| crystal | space group | system | theory | result |
|---|---|---|---|---|
| rutile (titania) | - | +1.5% biaxial strain in the (001) plane, other dimensions held | MACE-MPA-0+D3(BJ) (machine-learned potential) | energy relative to the unstrained cell 6.208 meV/atom; mean in-plane stress, positive in tension 6.077 GPa |
| LaFe2P2 | I4/mmm | - | RPBE | density of states within about 0.2 eV of the Fermi level 0.699 states/eV per atom |
| ordered Al₀.₇₅In₀.₂₅P | P4̄3m | +0.5% biaxial strain in the (001) plane | GFN1-xTB (tight binding) | lowest optical phonon at the zone centre (negative if imaginary) 79.51 cm⁻¹ |
| MgAl₂H₈ (magnesium aluminum hydride) | - | sheet, +1.5% biaxial strain in its plane | DFT-PBEsol | calculated smallest direct gap 4.442 eV |
| Fe3 Mn1 | Pmm2 | -0.8% biaxial strain in the (010) plane | DFT-r2SCAN | volume 9.9 Å³ per atom |
| As2 In4 P1 Sb1 | R3m | +3% biaxial strain in the (0001) plane | DFT (LDA) | calculated band gap 0.00 eV |
| Be1 Cd4 Te8 Zn3 | Pm | -1% biaxial strain in the (100) plane | PBE0@PBE | calculated smallest direct gap 2.713 eV |
| Ga2PAs | P213 | - | PET-OMAD-S (machine-learned potential) | volume 19.6 Å³ per atom |
| WReS4 | Cm | - | DFT-r2SCAN | density of states within about 0.2 eV of the Fermi level 0.446 states/eV per atom |
| Al1 B2 N3 | Fmm2 | at 3 GPa | r²SCAN+rVV10 | lattice constant a 5.997 Å; lattice constant b 8.117 Å; lattice constant c 4.649 Å; density 2.660 g/cm³; mean distance to the nearest neighbour 1.506 Å; shortest distance from Al to its first shell of neighbours 1.777 Å |
| Ge1 O6 Si2 | C222 | +3.6% biaxial strain in the (100) plane, other dimensions held | PET-OMat-S+D3(BJ) (machine-learned potential) | energy relative to the unstrained cell 29.49 meV/atom; mean in-plane stress, positive in tension 8.456 GPa |
| rock-salt scandium mononitride | - | +1.5% uniaxial strain along [001] | DFT-PBEsol | density of states within about 0.2 eV of the Fermi level 0.030 states/eV per atom; energy relative to the unstrained cell 2.725 meV/atom; uniaxial stress, positive in tension 5.264 GPa |
| Hf1 O6 Pb2 Ti1 | R3m | - | DFT-r2SCAN | hole mass (harmonic mean over directions) 0.653 m_e |
| C1 Cr2 N1 | P6̄m2 | -4.5% uniaxial strain along [0001] | DFT-PBE | density of states within about 0.2 eV of the Fermi level 0.474 states/eV per atom; energy relative to the unstrained cell 40.93 meV/atom; uniaxial stress, positive in tension -35.38 GPa |
| CdMnTi2O6 | R3 | - | RPBE | largest spin moment on one atom 4.461 μB |
| CuAu-ordered Al₀.₅Ga₀.₅N | P4̄m2 | +2% biaxial strain in the (001) plane | r²SCAN+D3(BJ) | volume 11.0 Å³ per atom |